## Ge<sub>3</sub>O<sub>4</sub>(110) surface (P4<sub>2</sub>/mbc), Ge-terminated, with O beneath, from the bulk band edges
hybrid DFT (HSE06) results
CBM depth below vacuum: 2.01 eV

## AgBi3O2(PO4)2 (P1), interstitial Ag
r²SCAN with HSE06 band edges results
zero-phonon line (ZPL) for hole capture at q = 0: 2.44 eV
relaxation energy for hole capture in charge state 0: 0.73 eV
luminescence band maximum for radiative capture of a hole by the defect with charge 0: 1.70 eV
300 K emission peak width (FWHM) for capture of a VBM hole by the 0 charge state: 0.54 eV